DFT (r2SCAN) gives AgCd2GaO4 [I-42m] (remark: may be too low, without LO-TO splitting) a largest phonon frequency in the Brillouin zone of 648 cm⁻¹.

r2SCAN + SOC predicts that negative charge carriers (e⁻) in CaHgSn [P6_3mc] (remark: The undoped crystal's own electrons and holes change the coefficient by 10 μV/K or more up to 10²¹ per cm³ at 300 K, up to 10²¹ at 600 K and up to 10²¹ at 900 K, and the second set's often at heavier doping and lower temperature too. Those values hang on the overlap, and on giving electrons and holes the same relaxation time. r2SCAN can close a real gap. HSE06 gives these bands no gap) has a thermopower at 300 K for a doping level of 1e+18 cm⁻³ of -43 μV K⁻¹, a thermopower at 300 K for a doping level of 1e+19 cm⁻³ of -44 μV K⁻¹, a thermopower at 300 K for a doping level of 1e+20 cm⁻³ of -51 μV K⁻¹ and a thermopower at 300 K for a doping level of 1e+21 cm⁻³ of -40 μV K⁻¹.

DFT (r2SCAN) predicts that BaAu2F8 [I-4] has an isochoric specific heat capacity (298 K) of 0.340 kJ/(kg K).

r2SCAN + SOC predicts that PrRh3C [Pm-3m] (remark: The undoped crystal's own electrons and holes change the coefficient by 10 μV/K or more up to 10²¹ per cm³ at 300 K, up to 10²¹ at 600 K and up to 10²¹ at 900 K, and the second set's often at heavier doping and lower temperature too. Those values, of which some even have their sign reversed, hang on the overlap, and on giving electrons and holes the same relaxation time. r2SCAN can close a real gap. In the DFT code and without spin-orbit coupling, HSE06 gives these bands no gap) has a thermopower S (undoped, T = 300 K) of -6 μV K⁻¹, a thermopower S (undoped, T = 600 K) of -11 μV K⁻¹ and a thermopower S (undoped, T = 900 K) of -13 μV K⁻¹.